Computed values

layered hexagonal MgMoN2, uniaxially strained by +2% along [0001], zero transverse strain; r²SCAN (remark: without LO-TO splitting); maximum zone-center phonon frequency (no LO-TO splitting): 774 cm⁻¹
Lu4N2Te2Se in C2/m, monoclinic; r²SCAN; volumetric mass density: 8.390 g/cc; avg. NN distance rNN: 2.390 Å; a: 13.62 Å; unit-cell parameter b: 3.947 Å; c lattice constant: 10.36 Å; β angle of the conventional unit cell: 131.0 degrees
LaMg6Al2 in P4/mmm, tetragonal; SCAN; calculated bandgap energy: 0.00 eV
barium hexafluorostannate (BaSnF6) in Fm-3m, cubic, -1.6% isotropic strain within the (001) plane; PET-MAD-S 1.6 (machine-learned potential); energy relative to the unstrained structure: 4.336 meV atom⁻¹; mean in-plane stress (negative in compression): -1.929 GPa
Rb2H2Te in C2/c, monoclinic; r2SCAN+D3(BJ)-ATM (remark: doubtful); mh* (harmonic average over directions): 3.016 m_e
YRh4P3 in P4/mmm; PET-MAD-S 1.6 (machine-learned potential); ΔHf: -1.07 eV/atom
ScVB4 in P6/mmm; RPA@r2SCAN; ΔHf: -0.83 eV/atom
In2Al4AsP3Sb2 in C2, monoclinic; PBEsol; ΔHf: -0.27 eV/atom
WZn2Ag in P4/mmm; LDA; calculated bandgap energy: 0.00 eV
chalcopyrite silver aluminum sulfide, +1.2% isotropic strain within the (001) plane; PBEsol (remark: without LO-TO splitting); maximum zone-center phonon frequency (no LO-TO splitting): 432 cm⁻¹
InAl5AsSb5 in P3m1; r²SCAN; lowest zone-centre optic mode frequency (negative when imaginary): 32.32 cm⁻¹
ScPt2Al in P63/mmc, hexagonal, lattice fixed to that of ScPt2Sn; r2SCAN+D3(BJ)-ATM; DOS within ~0.2 eV of EF: 0.627 states/eV per atom
NiCo2Pd in P4mm, tetragonal; r²SCAN; polycrystalline longitudinal elastic wave velocity vl: 5.755 km/s; transverse acoustic velocity vT in polycrystalline form: 3.033 km/s; Debye temperature from elastic constants: 442.9 K
A15 Mo3Ir, pressure: 2.5 GPa; r²SCAN; a: 4.953 Å; volumetric mass density: 13.12 g/cc; avg. NN distance rNN: 2.550 Å; d_min(Ir–first shell): 2.769 Å; longest Ir–X distance (X = first-shell neighbor): 2.769 Å; dilatation ΔV/V: -0.820 %; vs experiment: Mo3Ir (A15, Pm-3n) at ambient pressure: a = 4.968 Å
AgAl3 in P4/nmm, tetragonal; HSE06; calculated bandgap energy: 0.00 eV
Hf3Fe2CoPt6 in C2/m, monoclinic; r²SCAN; average nearest-neighbor distance around Co (CN = 12): 2.783 Å; average nearest-neighbor distance around Fe (CN = 12): 2.792 Å
PdZnIn4 in P4/mmm; PBEsol; calculated bandgap energy: 0.00 eV
BaAsO3 in R3m; PBEsol; ΔHf: -1.92 eV/atom
ordered Cd0.25Hg0.25Zn0.5S in Cm, monoclinic, pressure: 4 GPa; HSE06 (remark: without LO-TO splitting); maximum zone-center phonon frequency (no LO-TO splitting): 340 cm⁻¹
TiW4 in P-1; PBEsol; DOS within ~0.4 eV of EF: 0.628 states/eV per atom
SrCaYAgSe4 in P2/m, -1.6% biaxial strain in the (001) plane; r²SCAN; longest Se–X distance (X = first-shell neighbor): 3.070 Å; (001) out-of-plane strain: 1.439 %
molybdenum dibromide dioxide (MoO2Br2) in Cc, monoclinic; r²SCAN; calculated bandgap energy: 1.53 eV
CuGa2PSe2 in I-4m2, tetragonal; PBEsol; elastic stiffness constant C33: 107.5 GPa; elastic stiffness constant C44: 47.22 GPa; νH: 0.293; polycrystalline longitudinal elastic wave velocity vl: 4.885 km/s; transverse acoustic velocity vT in polycrystalline form: 2.641 km/s; Debye temperature from elastic constants: 318.0 K
NiPtO3 in R-3, rhombohedral; LAK (remark: doubtful: it includes the strain energy of another functional's geometry); ΔHf: -1.04 eV/atom